Compound  Symmetry  Case  Theory  Remark  Result
sphalerite-type cadmium telluride  -  vacancy-vacancy pair (VCd–VTe), charge 0, atom: Cd with 4 Te at 2.79 to 2.87 Å, 4.5 Å from the defect  PBEsol ΔSCF on r²SCAN geometries  such values missed their lab check, which had only other elements  Cd 3d XPS chemical shift relative to the defect-free host -0.22 eV
zinc-blende GaP  F-43m  Cd on Ga's site next to a vacancy of P, charge -2, atom: Cd with 3 P at 2.59 to 2.74 Å and 3 Ga at 2.74 to 3.19 Å, part of the defect  r²SCAN ΔSCF  such values missed their lab check, which had only other elements; one k-point can split like atoms by about 0.3 eV  Cd 3d core-level shift with respect to Cd_Ga in the -1 charge state -0.08 eV; initial-state contribution to the Cd 3d core-level shift relative to substitutional Cd on the Ga site in charge state -1 -0.07 eV; Cd 3d XPS shift due to final-state effects (referenced to cadmium substituting for gallium in the -1 charge state) -0.01 eV